Computed values

When an N atom (bonded to N and O) of intact adsorbed N2O on monoclinic HfO2(001) after fluorination, with 7.6 F atoms/nm² in bridge sites (coverage 0.95 per nm²) is calculated with HSE06 ΔSCF on r²SCAN+rVV10 geometries (remark: its lab check passed, but had no case like this; one of several forms of this termination; the surface is metastable, as it has a lower form; less sure, as electrons probably drifted into a level that the hole pulls down), the E_B(N 1s) (adsorbate-free surface E_vac = 0, calibrated to one experimental line) is 412.19 eV.